Calculated properties

Calculations on the Zr-Pd-Zn compound ZrPd6Zn in P4/mmm with r2SCAN yield a bulk modulus of 175 GPa. Calculations on the V-Ru-Ir compound VRu2Ir in Cmcm with r2SCAN yield a volume of 13.6 Å³ per atom.